Computed values

With DFT (r2SCAN), we obtain for La₃Pt₂Sn₄ [C2/m, No. 12] a La 5d orbital occupancy per atom of 2.0, a La 5d-band center vs. EF (occupied states) of -2.14 eV, a La 4f orbital occupancy per atom of 0.2, a La 4f-band center vs. EF (occupied states) of -1.49 eV, a Pt 5d orbital occupancy per atom of 9.0 and a Pt 5d-band center vs. EF (occupied states) of -3.12 eV.

Calculations on Mg₄As₂O [I4/mmm, No. 139] with DFT (r2SCAN) yield an absolute value of the nuclear quadrupole coupling constant of oxygen of 0.534 MHz and a position of the highest-frequency peak in the oxygen NQR spectrum of 0.160 MHz.

With DFT (r2SCAN), we obtain for CaIrZnIn [C2/m] a CIE 1976 lightness of 80, a CIELAB a* (+ red, − green) of -3, a colour coordinate b* of 5 and a chroma C* of 5.

Calculations on Ca₂Fe₁₂P₇ [Pm, No. 6] with DFT (r2SCAN) yield a net magnetization of 0.01 μB/atom.

With DFT (r2SCAN), we obtain for Pd₂PtAu [R3̄m, No. 166] a volume dependence of the magnetic moment, ∂ln m/∂ln V of 2.99 and a modulus of hydrostatic compression of 193 GPa.

With DFT (r2SCAN), we obtain for V₂Pd₈In [C2/m, No. 12] a V 3d projected DOS at the Fermi level (states/eV per V atom) of 1.76, a Pd 4d projected DOS at the Fermi level (states/eV per Pd atom) of 0.40, an In 5s projected DOS at the Fermi level (states/eV per In atom) of 0.099 and an In 5p projected DOS at the Fermi level (states/eV per In atom) of 0.30.

With r2SCAN+U, we obtain for Ca₂MnRhO₆ [P2₁/m, No. 11] a mass density of 5.11 g cm⁻³.

Calculations on BaMn2CmO6 [P4/mmm] with r2SCAN+U yield a magnetic moment on the manganese atom of 3.10 Bohr magnetons and a site-projected magnetic moment of curium of -6.64 Bohr magnetons.

Calculations on FeCo₄ [I4/m, No. 87] with DFT (r2SCAN) yield an E_f of -0.08 eV atom⁻¹.

Calculations on Na2CeScCl8 [P2/m] with r2SCAN+U yield a spontaneous magnetization of 0.035 T.

With DFT (r2SCAN), we obtain for ferroelastic tripotassium sodium diselenate a mean Bader effective charge QB of K of 0.88 e, a mean Bader effective charge QB of Na of 0.90 e, a mean Bader effective charge QB of Se of 2.95 e and a mean Bader effective charge QB of O of -1.18 e.

Calculations on ScRh3Ga2 [P-3m1] with DFT (r2SCAN) yield an interband part of Im ε(ω) at a photon energy of 3 eV of 13 and an interband part of Im ε(ω) at a photon energy of 5 eV of 13.

With DFT (r2SCAN), we obtain for MgAg₈Au₂ [C2/m, No. 12] a volume-specific absorption cross-section σ_abs/V of a small sphere in H₂O (400–700 nm) of 43 μm²/μm³ and a volume-specific absorption cross-section σ_abs/V of a small sphere in H₂O (700–1350 nm) of 0.78 μm²/μm³.

Calculations on Li₂CuP₄O₁₂ [P1̄, No. 2] with r2SCAN+U yield a spontaneous magnetization of 0.052 T.

Calculations on SrAg₆Ga₄ [P6̄m2, No. 187] with DFT (r2SCAN) yield an intraband plasma frequency of 5.47 eV, a vF,rms of 7.96 ×10⁵ m/s, a resistivity–mean free path product (ρλ) of 14.1 ×10⁻¹⁶ Ω m², a smallest intraband plasma frequency of 5.00 eV, a maximum plasma frequency of 6.32 eV and a resistivity–mean free path product along the best axis of 11.1 ×10⁻¹⁶ Ω m².

Calculations on WPd₆Cu [P4/mmm, No. 123] with DFT (r2SCAN) yield a shear modulus G of 83.9 GPa, a tensile modulus of 222 GPa, a Poisson ratio of 0.32, a mass density of 12.7 g cm⁻³, a modulus of hydrostatic compression of 207 GPa and a universal anisotropy factor AU of 1.1.

With DFT (r2SCAN), we obtain for Mg6Ni2Ag [Immm] a reflectance dip wavelength of 560 nm and a reflectivity at the dip wavelength of 68 %.

With DFT (r2SCAN), we obtain for La₂Pd₄CuSi₃ [P4̄m2, No. 115] a La 5d projected DOS at the Fermi level (states/eV per La atom) of 0.68, a La 4f projected DOS at the Fermi level (states/eV per La atom) of 0.079, a Pd 4d projected DOS at the Fermi level (states/eV per Pd atom) of 0.26, a Cu 3d projected DOS at the Fermi level (states/eV per Cu atom) of 0.14 and a Si 3p projected DOS at the Fermi level (states/eV per Si atom) of 0.53.

With hybrid DFT (HSE06), we obtain for CsRbSbF5 [Cmcm] a calculated electronic band gap of 6.12 eV.

With r2SCAN+rVV10 shifted to the HSE06 gap, we obtain for C₁₃H₉N₅O₂ [P1̄, No. 2] a direct absorption onset at α = 1 μm⁻¹ of 3.00 eV, a calculated offset of the absorption onset above the band gap of 0.06 eV, a direct absorption onset at α = 10 μm⁻¹ of 3.12 eV, an optical absorption coefficient for vertical transitions at a wavelength of 589 nm of 0.00 per μm and an ideal solar conversion efficiency of a 0.5 micron thick PV cell without phonon-assisted absorption of 4.3 %.

Calculations on NbV₄Mn₅ [P4/mmm, No. 123] with DFT (r2SCAN) yield a volume dependence of the magnetic moment, ∂ln m/∂ln V of 1.71 and a modulus of hydrostatic compression of 103 GPa.

Calculations on Ag₂Cr₂SnS₆ [C2/m, No. 12] with DFT (r2SCAN) yield a m*h,b of 1.1 m0, an effective mass of holes at 8° to the a-axis of 1.6 m0 and an effective hole mass along a direction tilted 8° from the normal to the a–b plane of 2.3 m0.

With DFT (r2SCAN), we obtain for BaLaReN₄ [P2₁/m, No. 11] an absolute value of the nuclear quadrupole coupling constant of lanthanum of 57.2 MHz, a position of the highest-frequency peak in the lanthanum NQR spectrum of 11.7 MHz, a Vzz at the Re nucleus of -13.8 ×10²¹ V/m², an EFG asymmetry parameter η at the Re site of 0.01, an absolute value of the nuclear quadrupole coupling constant of rhenium of 649 MHz and a position of the highest-frequency peak in the rhenium NQR spectrum of 195 MHz.

With DFT (r2SCAN), we obtain for La₆ScZn₂ [C2/m, No. 12] a mean atomic volume of 30.7 Å^3/atom.